Computed values

rev-vdW-DF2 gives CoCl2* → CoCl* + Cl* on Co(0001) (remark: this method puts whole depositions too far uphill) a ΔE_rxn (species adsorbed separately) of 0.04 eV.
r²SCAN+rVV10 predicts that the reaction SiH3* + H* → SiH2* + H2(g) (elimination from an adsorbed fragment; the group's H leaves with the other site's H) at two neighbouring rebonded atoms at a step's foot (Si-SiH3 and Si-H) on otherwise H-covered Si(001)-(2×1) with SB steps (rebonded) (4.73 nm² surface cell) has a ZPE correction to the barrier of -0.11 eV and a zero-point vibrational contribution to the energy of reaction to the separated products of -0.15 eV.
r²SCAN-D4/SMD//B3LYP-D4 gives the aqueous cleavage of the As-O bond of As(OH)2-OAs(OH)2 (a cluster model of the native oxide of a III-V compound of As) by HF (3 further explicit waters, etchant at 1 mol/L, a second alternative to the lowest path found, associative path) (remark: this method missed its lab check) an effective activation Gibbs energy at 25 °C (maximum rise above the lowest preceding minimum, reactants included) of 61.3 kJ/mol.
DFT (LDA) gives wurtzite Al0.67Sc0.33N doped with 4.17% La on the cation sites (cell and ions relaxed to zero stress, one Al30Sc16La2N48 SQS cell, single ferroelectric domain) (remark: not checked against measurements) a piezoelectric modulus e33 of 2.76 C/m², a piezoelectric modulus e31 of -0.75 C/m², a piezoelectric modulus e15 of -0.36 C/m² and an e31,f of -2.70 C/m².
PBEsol on r²SCAN+rVV10 geometries gives an unsupported (010) nanosheet comprising 6 cationic layers of orthorhombic Pca21-Hf0.5Zr0.5O2 (P ∥ c, alternating Hf/Zr planes, 3 H2O(ads)/27 Å² on each face) (remark: not checked against measurements; some molecules are loosely bound and turn easily; sensitive to the arrangement of H) an absolute value of the vacuum-level discontinuity across the film of 0.01 eV.
RPBE on rescaled rev-vdW-DF2 geometries predicts that one chlorine atom incorporated on the aluminum sublattice in the outermost plane of the aluminum-terminated (110) face of Al3Ti (Cl does not stay on-site when relaxed) (remark: the same calculation in rev-vdW-DF2 missed its lab check on pure metals) has a substitution energy of Cl for Al (Cl referenced to gas-phase HCl minus ½ H2, Al to solid Al) of -0.13 eV and an energy of segregation from the corresponding site 5.4 Å deep to this site (negative if favorable) of -2.95 eV.
ωB97M-V/SMD//B3LYP-D4 gives the ethylenediamine-assisted hydrolysis of the Si–Si bond in the silicon cluster model Si(SiH3)2(OH)-SiH3 in aqueous solution (associative pathway, 3 additional explicit waters, etchant concentration 1 mol/L) (remark: this method missed its lab check) a relative electronic energy of the product complex (separated reactants set to zero) of -134.2 kJ/mol.
PBE0-D3(BJ)/SMD//B3LYP-D4 gives the aqueous oxidation of the Si-Ge bond of SiF3-GeH3 (a cluster model of SiGe) by HO2⁻ (3 further explicit waters, etchant at 1 mol/L, multistep oxidation) (remark: this method missed its lab check) a ΔG(separated reactants → reactant complex) at 25 °C of 24.1 kJ/mol, a free energy of the adduct intermediate relative to the isolated reactants at 25 °C of -49.7 kJ/mol, a ΔG(TS2) vs. separated reactants (Ge–O forming, Si–Ge and O–O breaking, H transfer, 25 °C) of -23.4 kJ/mol and a product-complex free energy at 25 °C, referenced to the free reactants of -503.6 kJ/mol.
transition-state theory on HSE06-D3(BJ)//r²SCAN+rVV10 gives (1,3-cyclohexadiene)(p-cymene)ruthenium adsorbed on non-crystalline SiO2 with 4.1 surface OH groups per square nanometer (1.45 nm² supercell) (remark: not checked against measurements; one patch of a glass that a learned potential made; the slab has a lower form) a k_B T² d ln k_des/dT for molecular desorption at 250 °C of 1.23 eV, a log10(k_des/s⁻¹) for molecular desorption at 150 °C of 4.3, a log10(k_des/s⁻¹) for molecular desorption at 250 °C of 7.1, a log10(k_des/s⁻¹) for molecular desorption at 350 °C of 9.0 and a log10(k_des/s⁻¹) for molecular desorption at 450 °C of 10.4.
DFT-HSE06 predicts that the Si_Se defect in orthorhombic GeAsSe in Pnna has a charge-state transition level (+2/0) referenced to the VBM of 0.60 eV, a charge-state transition level (+2/0) under the CBM of 1.71 eV, a charge-state transition level (0/-2) referenced to the VBM of 1.81 eV and a charge-state transition level (0/-2) under the CBM of 0.50 eV.
optB88-vdW//r²SCAN+rVV10 gives RuO4 adsorbed on a full inhibitor layer of ethanethiol (bound by EtSH → C2H5S* + ½ H2; 6.3 per nm²), less one molecule per cell, on bare Ru(0001) (1.57 nm² cell) (remark: not checked against measurements; its electronic state is in doubt; the inhibitors move aside, over an unknown barrier) a molecular E_ads, negative for exothermic adsorption of -3.01 eV.
CCSD(T)//ωB97X-D3(BJ) gives the gas-phase reaction NH3 + cyclo[OSiH2OSiH2OSiH2OSiH2] → NH2SiH2OSiH2OSiH2OSiH2OH (second reactant: a molecular model of a siloxane ring of four Si; surface modeled: silica) (remark: not checked against measurements) an enthalpic barrier at 298 K from infinitely separated reactants along the singlet reaction path of 126.6 kJ/mol.
HSE06 on r²SCAN geometries gives an O atom (bonded to 2 In and 2 Ga; 3.76 Å from the defect) at an O vacancy holding one H (charge -1; as H on metal; the missing O was bonded to 1 In and 2 Ga; nearest metals Ga at 1.6 Å, Ga at 2.2 Å, In at 2.5 Å, Ga at 2.7 Å and Ga at 3.5 Å) in amorphous In-Ga-Zn oxide (In:Ga:Zn = 2:3:1) (remark: such values missed their lab check; a learned potential made the glass; it may ionize in a larger cell; metals trap two of the electrons, and in HSE06 such forms are almost never as stable as charge +1) a C_Q (e²qQ/h) of ¹⁷O of 2.93 MHz.
PBE0-D3(BJ) gives the gas-phase reaction TiF4(NCMe) → TiF4 + MeCN (NCMe: acetonitrile) a d_reactant(Ti-N), leaving ligand of 2.329 Å, a total bond order to the leaving ligand (Wiberg-Mayer analysis) of 0.24, a relaxed bond force constant k_relaxed for the bond that dissociates of 52 N/m, a Σq_Bader over the atoms of the leaving ligand, reactant state of 0.06 e and a D_e (frozen fragment geometries) of 82 kJ/mol.
HSE06 ΔSCF gives a Hf atom (bonded to 5 O at 1.91 to 2.16 Å; 1.8 Å into the amorphous HfO2 from the SiO2/HfO2 interface nearest the channel's lower face) in a stack of HfO2/SiO2/Si(110) (remark: atoms' shifts narrowly missed their lab check; one small model of the interface; a final state kept from drawing electrons into an empty level; the frozen core made Hf's shifts 21% too large in test molecules) a ΔBE(Hf 4f) vs. the amorphous HfO2 interior mean of 0.81 eV.
ωB97X-D3(BJ) gives gaseous IrCl(CO) (name: carbonylchloroiridium) an interatomic distance d(Ir-Cl) of 2.283 Å, an interatomic distance d(Ir-C) of 1.874 Å and a C–Ir–Cl angle of 180 °.